{"formula": "SbN9", "sg": "R-3, #148", "xc": "r²SCAN+D3(BJ)", "volume [Å³ per atom]": 14.0}
{"formula": "CoNiSi2", "sg": "P21/m", "xc": "r2SCAN", "volume [Å³ per atom]": 11.1}
{"formula": "YAgSSe", "sg": "P21", "case": "at 8 GPa", "xc": "HSE06", "volume [Å³ per atom]": 20.8}
{"formula": "Sc3Ti3FeBiSb", "sg": "P-62c, #190", "xc": "PBEsol", "volume [Å³ per atom]": 19.7}
{"formula": "chromium niobium hafnium nitride (Cr3NbHf2N6)", "sg": "P3m1, #156", "case": "under 5 GPa", "xc": "SevenNet-0 (machine-learned potential)", "volume [Å³ per atom]": 10.0}
{"formula": "actinium ruthenium cobalt oxide (AcRuCoO6)", "sg": "P-31c, #163", "xc": "PET-OMat-S (machine-learned potential)", "volume [Å³ per atom]": 13.4}
{"formula": "CsPdAu3C6N6", "sg": "P312, #149", "xc": "PBEsol", "volume [Å³ per atom]": 20.6}
{"formula": "strontium cobalt germanide (Sr2CoGe)", "sg": "R3m, #160", "case": "uniaxially strained by +2% along [0001]", "xc": "SG4", "volume [Å³ per atom]": 30.5}
{"formula": "lanthanum molybdenum carbide (La2Mo2C3)", "sg": "C2/m, #12", "xc": "r2SCAN", "volume [Å³ per atom]": 17.4}
{"formula": "intermetallic Ti4CuAl", "sg": "P4/mmm, #123", "case": "(110) plane strained biaxially by -1.5%", "xc": "EAM (force field)", "volume [Å³ per atom]": 16.5}
{"formula": "SnGe12Si", "sg": "R3m, #160", "case": "under 4 GPa", "xc": "PBEsol", "volume [Å³ per atom]": 22.2}
{"formula": "CuPtNiGa", "sg": "P4/nmm", "xc": "PBEsol", "volume [Å³ per atom]": 12.6}